RbNaS2 in P-62m; derived from G0W0 from HSE06; Eg(G0W0) − Eg(HSE06): 1.62 eV
Na2Cd3S6 in C2; derived from G0W0 from HSE06; Eg(G0W0) − Eg(HSE06): 0.74 eV
Sr2CdO3 in P-3m1; derived from G0W0 from HSE06; Eg(G0W0) − Eg(HSE06): 0.80 eV
CdBr2Cl3 in P-1, start: HSE06; derived from G0W0 from HSE06; Eg(G0W0) − Eg(HSE06): 1.85 eV
NaN3 in R-3m; derived from G0W0 from HSE06; Eg(G0W0) − Eg(HSE06): 2.97 eV
KTlBiF6 in Pc; derived from G0W0 from HSE06; Eg(G0W0) − Eg(HSE06): 2.10 eV
Na4CdOF4 in P42/m; derived from G0W0 from HSE06; Eg(G0W0) − Eg(HSE06): 1.57 eV
ZnTe (zinc telluride) in P42/mnm; derived from G0W0 from HSE06; Eg(G0W0) − Eg(HSE06): 0.48 eV
Cs8CrAs14O4 in C2, start: HSE06; derived from G0W0 from HSE06; Eg(G0W0) − Eg(HSE06): 1.08 eV
Zr2P3NO13 in Cc, start: HSE06; derived from G0W0 from HSE06; Eg(G0W0) − Eg(HSE06): 1.94 eV
InGa3O6 in Cm; derived from G0W0 from HSE06; Eg(G0W0) − Eg(HSE06): 1.01 eV
CuAu-I InAlAs2; derived from G0W0 from HSE06; Eg(G0W0) − Eg(HSE06): 0.33 eV